{"formula": "Hf2S4Se2Zr", "sg": "P3m1", "xc": "r2SCAN+D3(BJ)", "directionally averaged hole effective mass (harmonic mean) [mₑ]": 0.330}
{"formula": "SnPtS4", "sg": "P-3m1", "xc": "optB88-vdW", "directionally averaged hole effective mass (harmonic mean) [mₑ]": 1.145}
{"formula": "Ca3SSe2", "sg": "P-3m1", "xc": "mTASK", "directionally averaged hole effective mass (harmonic mean) [mₑ]": 0.577}
{"formula": "InGa2PAs2", "sg": "I-4m2", "xc": "r2SCAN meta-GGA", "directionally averaged hole effective mass (harmonic mean) [mₑ]": 0.130}
{"formula": "CsIBr2", "sg": "P63/mmc", "xc": "DFT-LDA", "directionally averaged hole effective mass (harmonic mean) [mₑ]": 1.458}
{"formula": "NaAg4Br5", "sg": "I4/mmm", "xc": "EV93", "directionally averaged hole effective mass (harmonic mean) [mₑ]": 0.773}
{"formula": "LaRbSe2", "sg": "R-3m", "xc": "DFT-LDA", "directionally averaged hole effective mass (harmonic mean) [mₑ]": 0.584}
{"formula": "MgSe3Zn2", "sg": "Cm", "xc": "r2SCAN meta-GGA", "directionally averaged hole effective mass (harmonic mean) [mₑ]": 0.385, "highest phonon frequency at q = 0 for the cell used in the calculation [cm⁻¹]": 310.1, "enthalpy of mixing ΔH_mix from the R3m end members MgSe and ZnSe [meV/atom]": 13.79}